DFT results

Crystal, Space group, Case, Method, Result
MgLa2Zn4Si3, P-4m2, -, r²SCAN, density of states within about 0.4 eV of the Fermi level 0.298 states/eV per atom
UGeO4, I41/a, "neutral Ge monovacancy, 24-atom cell, μi = μi(pure element)", PET-OMat-S (machine-learned potential), formation energy -0.1 eV